formula & symmetry & theory & remark & result \\
\hline
orthorhombic Y2Fe3Ge5 & Ibam & r²SCAN & - & states at the Fermi level 0.40 per eV per atom \\
LaPt3In3 & P63/m & r²SCAN & - & volume 23.1 Å³ per atom \\
tetragonal Ta2Nb2Tc & I4/mmm & r²SCAN & - & resistivity times mean free path along worst axis 12.0 ×10⁻¹⁶ Ω m² \\
monoclinic Rh2Cu5 & C2/c & r²SCAN & - & field gradient Vzz (Rh) 3.33 ×10²¹ V/m²; field gradient's asymmetry (Rh) 0.56 \\
YbPO4 & I41/a & r²SCAN & - & density 7.07 g/cm³ \\
tetragonal V3Cr2Rh & P4/mmm & r²SCAN & - & interband ε2 (0.5 eV) 77; interband ε2 (0.75 eV) 48; interband ε2 (1 eV) 40; interband ε2 (1.25 eV) 34; interband ε2 (1.5 eV) 30; interband ε2 (2 eV) 32 \\
Ba2NiPt6Si & R-3m & HSE & - & calculated band gap 0.00 eV \\
Li2SiSe3 & Cmc21 & r²SCAN & - & field gradient Vzz (Li) 0.062 ×10²¹ V/m²; field gradient's asymmetry (Li) 0.35; quadrupole coupling size (Li) 0.060 MHz; highest NQR line (Li) 0.031 MHz; field gradient Vzz (Si) -3.33 ×10²¹ V/m²; field gradient's asymmetry (Si) 0.73 \\
Ta3Ru & Pm-3n & r²SCAN & - & absorption of a small sphere in water (400 to 700 nm) 8.1 μm²/μm³; absorption of a small sphere in water (700 to 1350 nm) 3.4 μm²/μm³ \\
monoclinic K3Rh2IrSe6 & C2/m & HSE & - & calculated band gap 1.75 eV \\
orthorhombic CaLaIr2Ga & Imm2 & r²SCAN & - & reflectance (450 nm) 42 %; reflectance (550 nm) 45 %; reflectance (633 nm) 50 %; reflectance (650 nm) 51 % \\
SrPd4Bi2 & P42/mnm & r²SCAN & - & interband ε2 (3 eV) 8.3; interband ε2 (5 eV) 5.3 \\
tetragonal Cs2PdBr4 & P4/mmm & r²SCAN+rVV10 shifted to the HSE06 gap & - & onset of direct absorption at 1 per μm 3.56 eV; calculated onset above band gap 0.74 eV; onset of direct absorption at 10 per μm 3.99 eV; direct absorption at 589 nm 0.00 per μm; efficiency of an ideal solar cell 0.5 μm thick by direct absorption 1.2 % \\
monoclinic K2UI4Br2 & C2/m & r²SCAN+U shifted to the HSE06 gap & - & refractive index at 589 nm (at 23° from a) 1.89; refractive index at 589 nm (at 14° from c) 1.95; refractive index at 589 nm (at 6° from b) 1.95 \\
tetragonal Ba8AuP5 & I-4 & r²SCAN+rVV10 & - & electron density of states mass 4.6 m_e; effective density of conduction states at 300 K 2.5e+20 per cm³; distance to the next conduction band 0.06 eV; hole mass 2.5 m_e; hole density of states mass 6.2 m_e; effective density of valence states at 300 K 3.9e+20 per cm³ \\
triclinic ZnInGaTeSe3 & P1 & r²SCAN+rVV10 & - & electron mass (at 26° from a) 0.15 m_e; electron mass (at 22° from b) 0.15 m_e; electron mass (at 13° from the normal to the ab plane) 0.24 m_e \\
rhombohedral Sc4Ru2RhIn & R-3m & r²SCAN & - & field gradient Vzz (Ru) -2.82 ×10²¹ V/m²; field gradient's asymmetry (Ru) 0.00; quadrupole coupling size (Ru) 31.4 MHz; highest NQR line (Ru) 9.41 MHz; field gradient Vzz (Rh) 2.81 ×10²¹ V/m²; field gradient's asymmetry (Rh) 0.00 \\
tetragonal BaPtIn5 & P4/mmm & r²SCAN & - & interband ε2 (0.5 eV) 40; interband ε2 (0.75 eV) 36; interband ε2 (1 eV) 44; interband ε2 (1.25 eV) 44; interband ε2 (1.5 eV) 36; interband ε2 (2 eV) 18 \\
cubic Th6Mg23 & Fm-3m & r²SCAN & - & formation energy -0.01 eV per atom \\
Lu5Ir3 & P63/mcm & r²SCAN & - & states at Fermi level with spin-orbit coupling 0.46 per eV per atom; cohesive energy with spin-orbit coupling 5.89 eV/atom \\
cubic YPt2 & Fd-3m & r²SCAN & - & elastic constant (C11) 260 GPa; elastic constant (C12) 138 GPa; elastic constant (C44) 96.9 GPa \\
tetragonal RbAg2SbS4 & I-42m & r²SCAN+rVV10 & - & energy above hull 12 meV/atom; cohesive energy 3.26 eV/atom; density 4.52 g/cm³; formation energy with spin-orbit coupling -0.476 eV/atom \\
Na3Np2TiS6 & C2/m & r²SCAN & - & energy above hull 29 meV/atom; cohesive energy 4.65 eV/atom; density 4.87 g/cm³; formation energy with spin-orbit coupling -1.761 eV/atom \\
trigonal LaGaGe & P3m1 & r²SCAN & metallic, and in good metals electrons carry most of the heat & bulk over shear modulus 1.40; longitudinal sound speed 4.56 km/s; transverse sound speed 2.76 km/s; mean sound speed 3.05 km/s; Debye temperature 316 K; minimum lattice thermal conductivity 0.68 W/(m K) \\
orthorhombic AgBiSF2 & Cmcm & r²SCAN & - & formation energy -1.45 eV per atom \\
Ag9Ga2Sn & P4/mmm & r²SCAN & - & formation energy 0.03 eV per atom \\
tetragonal Cs2GeCl5F & I4mm & HSE & - & calculated least direct gap 3.86 eV; calculated band gap with spin-orbit coupling 3.86 eV \\
CsMg4Sb2As & P4/mmm & r²SCAN+rVV10 & - & electron density of states mass 0.31 m_e; effective density of conduction states at 300 K 4.4e+18 per cm³; distance to the next conduction band 0.30 eV; hole mass 0.81 m_e; hole density of states mass 3.5 m_e; effective density of valence states at 300 K 1.6e+20 per cm³ \\
monoclinic Na2Al2Sb3 & P21/c & r²SCAN+rVV10 & - & hole mass (along c) 0.88 m_e; hole mass (along b) 0.99 m_e; hole mass (along a) 1.9 m_e \\
monoclinic K3Yb(SO4)3 & Cc & r²SCAN & - & sizes of spin moments (with spin-orbit coupling, Yb) 0.85 μB; net spin moment (with spin-orbit coupling) 0.91 μB per formula unit \\
Rb2Co2PdS4 & C2/m & r²SCAN & - & formation energy -0.81 eV per atom \\
orthorhombic Sc6Ni5Ga & Cmmm & r²SCAN & - & elastic constant (C11) 170 GPa; elastic constant (C12) 76.4 GPa; elastic constant (C13) 87.5 GPa; elastic constant (C22) 175 GPa; elastic constant (C23) 83.5 GPa; elastic constant (C33) 160 GPa \\